Compound; Symmetry; Case; Theory; Result
trigonal Pb₃Au₁₁PtNa₃; P3m1; -; r2SCAN; net magnetization 0.00 μ_B/atom
trigonal Y₂LiO₂N; P3̄m1; face: (0 0 1); r2SCAN; "area-weighted mean surface energy from the Wulff construction 0.83 J m⁻²; surface area fraction of the dominant form on the equilibrium crystal shape 62 %; degree of flatness of the equilibrium particle shape 1.69; elongation of the equilibrium crystal shape 1; sphericity of the equilibrium crystal shape 0.82; formation energy at a particle size of 5 nm -2.595 eV atom⁻¹"
tetragonal PaOTe; P4/nmm; -; r2SCAN; net magnetization 0.33 μ_B/atom
hexagonal Mo₂CuN₃(101̄0); P6̄m2; -; r²SCAN+rVV10; γ_surf 2.61 J m⁻²
orthorhombic RhNiNd₂C₄; Pmm2; -; r2SCAN; formation energy from the elements -0.39 eV atom⁻¹
tetragonal Pd₃Hf₄Ca; P4/mmm; -; r2SCAN; average volume per atom 19.9 Å³/atom
HO-Si-NH-Si(NH)-NH₂ dimer structure at ε = −1%; -; -; PBE; "energy cost of strain and steric crowding 0.72 eV per dimer; ionization energy EI 3.74 eV"
tetragonal In₂BaTe₄(211); P4/nbm; -; r²SCAN+rVV10; γ_surf 0.41 J m⁻²